| crystal | case | functional | remark | result |
|---|---|---|---|---|
| Mo(CH3)Cp2Cl adsorbed on Mo(110) | - | optB88-vdW//rev-vdW-DF2 | the same calculation in rev-vdW-DF2 missed its lab check; some starts fell apart, so it may be short-lived | formation energy (against Mo(s), CH4(g), HCl(g) and H2(g)) 6.79 eV |
| Al adatom on Rh(211) | - | RPBE//rev-vdW-DF2 | the same calculation in rev-vdW-DF2 missed its lab check | formation energy (against Al(s)) -1.81 eV |
| fluorine substituting for oxygen in amorphous indium gallium oxide with In:Ga = 2:1 | site: O, original coordination: 2 Ga (1.86, 1.94 Å) + 1 In (2.26 Å), Fermi level: CBM, reference states: ½F2 and ½O2 | r2SCAN | a learned potential made the glass; not checked against measurements; one site in one model | formation energy (charge +1) -1.17 eV |
| SiH adsorbed on Ru(10-11) | - | optB88-vdW//rev-vdW-DF2 | the same calculation in rev-vdW-DF2 missed its lab check | formation energy (against SiH4(g) and H2(g)) -2.24 eV |
| ring-C6 adsorbed on Ir(111) | ring-C6: a ring of bare carbon atoms | r2SCAN+rVV10//rev-vdW-DF2 | the same calculation in rev-vdW-DF2 missed its lab check | formation energy (against CH4(g) and H2(g)) 10.93 eV |
| adsorbed HCO on Ni–Si-terminated NiSi(010) (lattice constants ordered b < a < c) | - | RPBE//rev-vdW-DF2 | the same calculation in rev-vdW-DF2 missed its lab check | formation energy (against CH4(g), H2O(g) and H2(g)) 1.42 eV |
| CH3CH2CH2CH2 on a tetragonal MoSi2(110) surface terminated by both Mo and Si atoms | - | rev-vdW-DF2 | this method missed its lab check | formation energy (against CH4(g) and H2(g)) 1.92 eV |
| F on O's site in amorphous In-Ga oxide (In:Ga = 1:2) | at an O site originally bonded to Ga at 1.90 Å, Ga at 1.90 Å, Ga at 1.97 Å, In at 2.54 Å, Fermi level at the conduction band minimum, against ½F2 and ½O2 | DD-PBE0 | a learned potential made the glass; not checked against measurements; one site in one model | formation energy (charge +1) 0.49 eV |
| interstitial-type O defect near the boundary of non-crystalline Al2O3 on non-crystalline InGaZnO4 | 5.0 Å into the amorphous Al2O3 from interface 2, bonded to 2 Al + 1 O at charge 0, bonded to 3 Al at charge -2, Fermi level at the VBM of amorphous InGaZnO4, against O2 molecules | HSE06 | one site in one model; not checked against measurements | formation energy (charge 0) 0.77 eV; formation energy (charge -2) 5.04 eV |
| SiCl2I adsorbed on Si-terminated TaSi2(10-12) | - | optB88-vdW//rev-vdW-DF2 | the same calculation in rev-vdW-DF2 missed its lab check | formation energy (against HCl(g), SiH4(g), HI(g) and H2(g)) -3.53 eV |
| TaN adsorbed on N-terminated ε-TaN(10-11) | - | RPBE//rev-vdW-DF2 | the same calculation in rev-vdW-DF2 missed its lab check | formation energy (against Ta(s), NH3(g) and H2(g)) -0.02 eV |
| chlorine substituting for oxygen in amorphous indium zinc oxide with In:Zn = 1:5 | O site initially coordinated by four Zn (1.96, 1.99, 2.01, 2.09 Å), Fermi level at the CBM, chemical potentials from ½Cl2 and ½O2 | DD-PBE0 | a learned potential made the glass; not checked against measurements; one site in one model | formation energy (charge +1) 1.84 eV |
| adsorbed Ir(PF3) on Al/Ir-terminated IrAl(110) | - | RPBE//rev-vdW-DF2 | the same calculation in rev-vdW-DF2 missed its lab check | formation energy (against Ir(s), HF(g), PH3(g) and H2(g)) -1.05 eV |
| Ru(CH3NC(CH3)NCH2) adsorbed on Ru/Si-terminated CsCl-type RuSi(110) | - | r2SCAN+rVV10//rev-vdW-DF2 | the same calculation in rev-vdW-DF2 missed its lab check | formation energy (against Ru(s), CH4(g), NH3(g) and H2(g)) 5.45 eV |
| MoNI3 adsorbed on the Mo/N-terminated (001) surface of β-Mo2N | - | r2SCAN+rVV10//rev-vdW-DF2 | the same calculation in rev-vdW-DF2 missed its lab check; the program warned about an electronic state; some starts fell apart, so it may be short-lived | formation energy (against Mo(s), HI(g), NH3(g) and H2(g)) -6.29 eV |
| Cl interstitial in amorphous In-Zn-O (In:Zn = 1:3) | at a site hosting a chloride anion at q = -1, Cl coordinated to two Zn (2.23 Å, 2.63 Å), E_F = E_C, ½Cl2 reference | DD-PBE0 | a learned potential made the glass; not checked against measurements; one site in one model | formation energy (charge -1) -0.51 eV |
| O-O dimer formed by self-trapped holes (peroxide, defect charge +2) in a-InGaZnO4 at a reduced mass density of 5.53 g/cm³ | within a few angstroms of one oxygen site at the valence band top, originally bonded to gallium at 1.84 Å and zinc at 1.87 and 1.91 Å, Fermi level at the conduction band bottom, relative to the film without the defect | r2SCAN | a learned potential made the glass; not checked against measurements, and a related check on crystals missed; one site in one model; the holes would rather be in the valence band | formation energy (charge +2) 3.03 eV |
| substitutional F at the O site in a-InGaZnO with In:Ga:Zn = 2:1:1 | site: O, original coordination: 2 Zn (1.91, 1.95 Å) + 2 In (2.18, 2.28 Å), Fermi level: CBM, reference states: ½F2 and ½O2 | HSE06 | a learned potential made the glass; not checked against measurements; one site in one model; includes a lasting rearrangement of the glass | formation energy (charge -1) 1.30 eV |
| adsorbed CH3CCCCH3 on Al/Ni-terminated NiAl(110) | - | rev-vdW-DF2 | this method missed its lab check | formation energy (against CH4(g) and H2(g)) 5.32 eV |
| fluorine substituting for oxygen in amorphous indium gallium oxide with In:Ga = 1:5 | O site, originally CN = 3 with r(O–Ga) = 1.85, 1.85, 1.89 Å, E_C − E_F = 0, w.r.t. ½F2 and ½O2 | r2SCAN | a learned potential made the glass; not checked against measurements; one site in one model; the ion has left its site, so it's more like an interstitial near a neutral vacancy | formation energy (charge -1) 0.90 eV |
| Ni(CH3CH(CH2)NCHCHNCH(CH3)CH3) adsorbed on Ni-terminated δ-Ni2Si(100) (axes b < a < c) | - | r2SCAN+rVV10//rev-vdW-DF2 | the same calculation in rev-vdW-DF2 missed its lab check | formation energy (against Ni(s), CH4(g), NH3(g) and H2(g)) 7.25 eV |
| surface-bound AlH3Br on aluminum-terminated Al3Ti(110) | - | RPBE//rev-vdW-DF2 | the same calculation in rev-vdW-DF2 missed its lab check; some starts fell apart, so it may be short-lived | formation energy (against Al(s), HBr(g) and H2(g)) -1.53 eV |
| CH3CO on the Si-terminated IrSi(011) surface (axes b < a < c) | - | optB88-vdW//rev-vdW-DF2 | the same calculation in rev-vdW-DF2 missed its lab check | formation energy (against CH4(g), H2O(g) and H2(g)) 1.12 eV |
| interstitial O in amorphous In-Ga-Zn oxide (In:Ga:Zn = 4:2:3) | at a site where it rests at charge 0 as a peroxide ion, with O bonded to In at 2.12 Å, In at 2.20 Å, In at 2.55 Å, and O bonded to Zn at 1.94 Å, In at 2.18 Å, Ga at 2.23 Å, Fermi level at the conduction band minimum, against ½O2 | r2SCAN | a learned potential made the glass; not checked against measurements, and a related check on crystals missed; a single hole may be bound too weakly; one site in one model; includes a lasting rearrangement of the glass | formation energy (charge -1) 0.31 eV |